DFT results

| Formula | System | Functional | Remark | Result |
|---|---|---|---|---|
| the reaction CH3F* → CH3* + F* on Si-terminated PtSi(011) (axes b < a < c) | - | harmonic transition-state theory on rev-vdW-DF2 | this method missed its lab check on barriers | log10(k_f/s⁻¹) at 200 °C 8.7; log10(k_f/s⁻¹) at 300 °C 9.2; log10(k_f/s⁻¹) at 400 °C 9.6; log₁₀(k_−1/s⁻¹), reverse step, per site with θ = 1 for each reacting adsorbate, T = 300 °C -17.9; log10 of the reactive sticking coefficient at 300 °C -3.1 |
| reaction cyclo[CH2CH2CH2CHCHCH]* → chd* + H* on N/Ti-terminated TiN(100) | chd: 1,3-cyclohexadiene | harmonic transition-state theory on RPBE//rev-vdW-DF2 | - | log10(k_f/s⁻¹) at 200 °C 1.4; log10(k_f/s⁻¹) at 300 °C 3.5; log10(k_f/s⁻¹) at 400 °C 5.0; log₁₀(k_−1/s⁻¹), reverse step, per site with θ = 1 for each reacting adsorbate, T = 300 °C 11.5 |
| SiHCl3(ads) → SiCl3(ads) + H(ads) on MoSi2(112) (tetragonal, Si termination, O precoverage 12.1 nm⁻²) | slab cell with a surface area of 1.24 nm² | harmonic transition-state theory on RPBE//rev-vdW-DF2 | the surface itself rearranges; the layer has a lower arrangement that the search missed; may include a further rebuilding of the surface; only an estimate, as no saddle converged; the reactant is unbound in this method, so this means little | log10(k_f/s⁻¹) at 200 °C -1.9; log10(k_f/s⁻¹) at 300 °C 0.5; log10(k_f/s⁻¹) at 400 °C 2.2 |
| loss of one Cl atom from adsorbed AlCl3 to the Al/Sc-terminated Al3Sc(111) surface, leaving AlCl2* and Cl* | - | harmonic transition-state theory on optB88-vdW//rev-vdW-DF2 | the same calculation in rev-vdW-DF2 missed its lab check on barriers | log10(k_f/s⁻¹) at 200 °C 11.6; log10(k_f/s⁻¹) at 300 °C 11.8; log10(k_f/s⁻¹) at 400 °C 11.9; log₁₀(k_−1/s⁻¹), reverse step, per site with θ = 1 for each reacting adsorbate, T = 300 °C 9.8; log10 of the reactive sticking coefficient at 300 °C 0.0 |